Calculated properties

According to ωB97X-D3(BJ), the gas-phase ligand exchange Sc(N(CH3)2)3 + Zn(C2H5)2 → Sc(N(CH3)2)2(C2H5) + Zn(N(CH3)2)(C2H5) has a r(Sc–C) for the bond formed in the first product of 2.19 angstrom, a Mayer bond order of the new Sc-C bond in the first product of 0.91, a Hirshfeld stockholder charge on the first product's scandium atom of 0.61 e, a length of the new zinc–nitrogen bond in the second reaction product of 1.82 angstrom, a Mayer bond order between the newly bonded Zn and N atoms in the second product of 0.98 and a Hirshfeld (stockholder) charge on the second product's Zn atom of 0.50 e.